| Compound | Symmetry | Functional | Mean electron effective mass [electron masses] |
|---|---|---|---|
| MgSc₂GeO₆ | R3, No. 146 | MGGAC | 0.93 |